Simulation summary

Compound, Symmetry, Case, Theory, Remark, Result
L12 Ni3Fe, Pm-3m, "(111) surface, 6.0 Å film", DFT (LDA), -, density of states within about 0.2 eV of the Fermi energy 1.027 states/eV per atom; maximum local spin moment 2.848 μB
MgZr3, -, "(111)-oriented slab, thickness of about 10 Å, with substitution of the outermost Mg by Sn", DFT-PBE, -, density of states within about 0.2 eV of the Fermi energy 1.351 states/eV per atom
Pd2Si(10-10) slab, P-62m, 16.8 Å thick film, DFT-PBEsol, -, density of states within about 0.2 eV of the Fermi energy 0.233 states/eV per atom
W2MoSi6, C2/m, -, DFT (LDA), -, density of states within about 0.2 eV of the Fermi energy 0.085 states/eV per atom
MoCrAl, I4mm, "(110) surface, 10.8 Å film", DFT-PBEsol, doubtful, density of states within about 0.2 eV of the Fermi energy 0.863 states/eV per atom
YTiGe(1 0 0) slab, P4/nmm, 8.0 Å thick film, DFT-PBEsol, -, density of states within about 0.2 eV of the Fermi energy 1.311 states/eV per atom
ordered CrAs0.5Sb0.5, Pmn21, -, DFT-PBEsol, -, density of states within about 0.2 eV of the Fermi energy 0.585 states/eV per atom; near-E_F spin polarization -12.40 %; maximum local spin moment 2.454 μB
NiAgAl2(11-20) slab, R-3m, 5.6 Å thick film, WC, -, density of states within about 0.2 eV of the Fermi energy 0.539 states/eV per atom
CoCu2, I4/mmm, -, DFT-PBE, -, density of states within about 0.2 eV of the Fermi energy 0.795 states/eV per atom; Fermi-surface average of v_F 3.609 10⁵ m/s; near-E_F spin polarization -61.05 %; maximum local spin moment 1.598 μB
Cr, Im-3m, "(110) surface, 10.1 Å film", RPBE, doubtful, density of states within about 0.2 eV of the Fermi energy 0.974 states/eV per atom
CoRhAl2, P4/mmm, -, optB88-vdW, -, density of states within about 0.2 eV of the Fermi energy 0.376 states/eV per atom; Fermi-surface average of v_F 3.516 10⁵ m/s; near-E_F spin polarization 18.41 %; maximum local spin moment 0.203 μB
rocksalt HfC(0 0 1) slab, Fm-3m, 4.6 Å thick film, vdW-DF2, doubtful, density of states within about 0.2 eV of the Fermi energy 0.124 states/eV per atom